Simulation summary

In3Ga3Se5Te [P3m1], neutral Ga vacancy (site 1 of 3), 48-atom cell, from the pure elements by rVV10 -> formation energy 1.98 eV
Mg₂Pb₅Se₇ [P-1, #2], neutral Se vacancy (site 4 of 4), 28-atom host supercell, chemical potentials taken from the elemental phases by DFT (LDA) (remark: doubtful: it includes the strain energy of another functional's geometry) -> formation energy 2.73 eV
Ti₉VSi₆ [P312, #149], neutral Ti vacancy (site 2 of 4), 32-atom host supercell, chemical potentials taken from the elemental phases by hybrid DFT (HSE06) (remark: doubtful: it includes the strain energy of another functional's geometry) -> formation energy 3.00 eV
ZrIrIn₅ [P4/mmm, #123], neutral native Zr interstitial, 28-atom host supercell, chemical potentials taken from the elemental phases by PET-OMAD-S (machine-learned potential) -> formation energy 1.00 eV